1. hexagonal As1 Na3 Sb2 Sr3 (P-62m), with the lattice vectors of Na3Ba3AsSb2: r2SCAN meta-GGA calculated VBM–CBM gap 1.23 eV